Computed values

A (1 1 0)-oriented surface of Ga₄GeS₈ in C2/m (3.5 Å thick film) was studied in r2SCAN (remark: doubtful: the cells may differ in a second way, such as a distortion that only some of them made, so their differences needn't come from the stated change), where its electron affinity equals 4.99 eV.
The (100) surface of Mg5Se2Te3 in C2/m (9.2 Å film) was studied in rSCAN, where its electron affinity equals 3.43 eV.
The (100) surface of Pb2SnSe3 in I4/mmm (8.6 Å film) was studied in LDA, where its electron affinity equals 4.05 eV.
Within PBE, a sheet of Sb4SSe5 is found to have an electron affinity of 4.82 eV.
Within rev-vdW-DF2, an atomically thin sheet of SnHfS₄ in C2/m (layer number N = 1) is found to have an electron affinity of 6.45 eV.
Within HSEsol, a (0 1 0)-oriented surface of ordered In₀.₇₅Ga₀.₂₅N in Cm (3.4 Å thick film) is found to have an electron affinity of 3.94 eV.
A (112̄0)-oriented surface of AlLiS₂ in R3m (11.3 Å thick film) was studied in vdW-DF-cx, where its electron affinity equals 3.70 eV.
A sheet of α-MgCl2 in R-3m (3 layers) was studied in PBE+D3(BJ), where its electron affinity equals 2.29 eV.
Within LDA, an atomically thin sheet of orthorhombic Sb₂Se₃ (2-layer stack) is found to have an electron affinity of 4.42 eV. In experiments on Sb2Se3 (Pnma), the electron affinity is 4.15 eV.
An atomically thin sheet of 1T-PtSe₂ in P3̄m1 (2-layer stack) was studied in PBE, where its electron affinity equals 4.57 eV.
A (101̄0)-oriented surface of 2H-GaSb (7.5 Å thick film) was studied in LAK, where its electron affinity equals 3.87 eV. As measured, GaSb (cubic, F-43m) has an electron affinity of 4.06 eV (300 K).
An atomically thin sheet of InB₂N₃ in R3̄c (2-layer stack) was studied in LDA, where its electron affinity equals 3.47 eV.
A (112̄0)-oriented surface of A-type Y₂O₃ in P3̄m1 (7.3 Å thick film) was studied in HSE06@PBE, where its electron affinity equals 1.35 eV. Experimentally, Y2O3 (Ia-3) has an electron affinity of 1.84 eV.
A (112̄0)-oriented surface of ordered Mg₀.₂₅Zn₀.₇₅S₀.₅Se₀.₅ in P3m1 (10.0 Å thick film) was studied in HSE06@PBE, where its electron affinity equals 3.42 eV.
An atomically thin sheet of ordered Sn₀.₅Ge₀.₅S₂ in I4₁/a (layer number N = 1) was studied in HSE06@PBE, where its electron affinity equals 4.08 eV.
An atomically thin sheet of ordered In₀.₅Ga₀.₅Se in R3m (3-layer stack) was studied in PBE+D3(BJ) (remark: doubtful), where its electron affinity equals 4.92 eV.